First-principles data

Hf2MnMgO6 (R3, no. 146) by r2SCAN+U -> net moment 0.00 μB/atom
Bi3Ir3O11 (Pn-3) by r²SCAN (remark: the magnetic order is undecided) -> net moment 0.00 μB/atom
Pd2BaO4 (I41/a, no. 88) by r²SCAN -> net moment 0.28 μB/atom
Ti4O (Pm-3m, no. 221) by r²SCAN -> net moment 0.00 μB/atom
Sc5Te2 (Cmcm, no. 63) by r2SCAN+rVV10 (remark: the magnetic order is undecided) -> net moment 0.16 μB/atom
CrGaTeO6 (P42nm, no. 102) by r²SCAN -> net moment 0.00 μB/atom
IrLa16Si11 (P-4, no. 81) by r²SCAN -> net moment 0.00 μB/atom
PbTiO4 (Cmmm) by HSE -> net moment 0.00 μB/atom
Sr2Al6O11 (Pnnm) by r²SCAN -> net moment 0.00 μB/atom
MgBa2N2 (I4/mmm, no. 139) by r²SCAN -> net moment 0.00 μB/atom
ThIr2 (Fd-3m) by r²SCAN -> net moment 0.00 μB/atom
paraelectric barium aluminate by r²SCAN -> net moment 0.00 μB/atom
Al3PtTh (I4mm, no. 107) by r²SCAN -> net moment 0.00 μB/atom
Dy3Ni2B2N3 (I4/mmm) by r²SCAN (remark: 4f moments left out) -> net moment 0.00 μB/atom
Ba16O15Se (Im-3m, no. 229) by r2SCAN0 -> net moment 0.00 μB/atom
TiNi12Ca7O32 (Cm, no. 8) by r2SCAN+U (remark: the magnetic order is undecided) -> net moment 0.04 μB/atom